Simulation summary

Within r2SCAN+rVV10, an In atom (bonded to 3 I, and to 3 O of the surface) of intact adsorbed InI3 on hydroxylated α-Al2O3(0001), with 15.3 bridging OH per nm² (coverage 0.73 per nm²) is found to have a smallest bonded In–I distance of 2.78 angstrom, a length of the longest indium–iodine bond of 2.84 angstrom, a shortest In(adsorbate)–O(surface) bond length of 2.30 angstrom, a longest adsorbate–surface In–O bond of 2.34 angstrom and a perpendicular height above the outermost heavy atom of the adsorbate-free substrate of 1.8 angstrom.